1. W(001)/o-Hf₀.₅Zr₀.₅O₂/W(001) capacitor with an excess of 6.0 O/nm², added Al atom (bonded to 4 O at 1.80 to 1.85 Å; 3.1 Å into the orthorhombic Hf0.5Zr0.5O2 from the electrode's outer plane that the polarization points towards) at Al on Zr's site (3.1 Å into the orthorhombic Hf0.5Zr0.5O2 from the electrode's outer plane that the polarization points towards) in a stack: LAK ΔSCF on r²SCAN geometries (remark: atoms' shifts narrowly missed their lab check; one small model of the interface; the stack has a lower, rebuilt form; the oxide's binding energies are probably too high) E_B(Al 2p) relative to E_F, calibrated to one measured peak 74.74 eV
2. hcp Ru (112̄3)[11̄00] symmetrical tilt grain boundary containing Zn, substituting for Ru, 1.21 solute atoms per nm²: r²SCAN + Landauer transport (remark: this method missed its lab check on pure metals' clean boundaries; may not be converged) added area-specific resistance vs. the undoped boundary -0.002 fΩ m², specific resistance (resistance × area) 0.648 fΩ m², mean electron reflectivity 53.0 %, Landauer conductance per unit area 0.8186 ×10¹⁵ S/m²
3. the gas-phase dissociative electron attachment e⁻ + Ta(OH) → Ta⁻ + OH: PBE0-D3(BJ)//ωB97X-D3(BJ) (remark: not checked against measurements; an atom's spin-orbit lowering may be too small) thermochemical threshold at 0 K 4.56 eV
4. amorphous In-Ga oxide (In:Ga = 1:1), Ga atom (bonded to 4 O; 3.90 Å from the defect) at an O vacancy holding two H (charge 0; as two H on metals; the missing O was bonded to 2 In and 1 Ga; nearest metals Ga at 1.9 Å, In at 2.1 Å, In at 2.2 Å, Ga at 3.6 Å and In at 3.7 Å): HSE06 on r²SCAN geometries (remark: such values missed their lab check; a learned potential made the glass) gallium-71 quadrupolar coupling C_Q 26.5 MHz